Simulation summary

compound  symmetry  system  measured  method  remark  result
monoclinic Mg4O8SiSn  C2/m, no. 12  -  -  PW91  doubtful  hole mass (harmonic mean over directions) 3.104 m_e
trigonal Mg6S5Te  P3m1, no. 156  -  -  PBE  -  hole mass (harmonic mean over directions) 0.467 m_e
monoclinic Al5As6Ga2InSb2  Pm, no. 6  uniaxially strained by +1% along [010]  -  r2SCAN+rVV10  -  hole mass (harmonic mean over directions) 0.304 m_e
tetragonal Li6S8SnW  P-42m, no. 111  -  -  r2SCAN  doubtful: the gap is so narrow that the bands may be inverted  hole mass (harmonic mean over directions) 1.930 m_e
tetragonal SeTe2Zn3  I-4m2, no. 119  -  -  PBEsol  -  hole mass (harmonic mean over directions) 0.185 m_e; shear modulus (Hill average) 25.29 GPa; Young's modulus (Hill average) 65.69 GPa; elastic constant C11 94.96 GPa; elastic constant C12 25.81 GPa
γ-cuprous bromide  F-43m, no. 216  (111) plane strained biaxially by +1%  unstrained CuBr (F-43m): hole mass 1.4 m_e (from emission band temperature shift, exciton-electron collision emission)  r2SCAN  -  hole mass (harmonic mean over directions) 0.644 m_e; energy relative to the unstrained cell 0.878 meV/atom; mean in-plane stress, positive in tension 0.687 GPa
Sn3SiC4  P-43m  -  -  PBE  -  hole mass (harmonic mean over directions) 0.513 m_e; shear modulus (Hill average) 99.59 GPa; Young's modulus (Hill average) 242.4 GPa; elastic constant C11 232.5 GPa; elastic constant C12 97.98 GPa
Pt3SSe5  -  2D slab  -  PBE  doubtful  hole mass (harmonic mean over directions) 0.828 m_e